SrCa2O2(O2) in I4/mmm / r2SCAN / energy of formation -2.7 eV per atom
hexagonal Ni<sub>2</sub>HgIn<sub>9</sub> in P6/mmm / r2SCAN / energy of formation -0.1 eV per atom
rhombohedral Lu<sub>2</sub>PBr in R-3m / r2SCAN / energy of formation -1.5 eV per atom
layered lithium niobite / r2SCAN / energy of formation -2.6 eV per atom
La3ThAs4 in Pm-3m / r2SCAN / energy of formation -1.8 eV per atom
LiTiPdIn in F-43m / r2SCAN / energy of formation -0.5 eV per atom
tetragonal PbBeGeO<sub>4</sub> in I-4 / PBEsol / energy of formation -1.9 eV per atom
rhombohedral PbGeF<sub>6</sub> in R-3 / r²SCAN+rVV10 / energy of formation -2.7 eV per atom